Simulation summary

calcium disulphide (space group Pa-3); r2SCAN (remark: doubtful: it includes the strain energy of another functional's geometry); ΔE relative to Pna21 -12.02 meV per atom